Compound & System & Functional & Remark & C 1s core-level binding energy (CLBE, Fermi-level reference, aligned to one measured peak) [eV] \\
\hline
bare RuAl (110) substrate & C atom (bonded to 3 H and C; one of 2 alike) of intact adsorbed HNEt2, coverage 1.00 per nm² & RPBE ΔSCF on r²SCAN+rVV10 geometries & its lab check passed, but had no case like this & 284.93 \\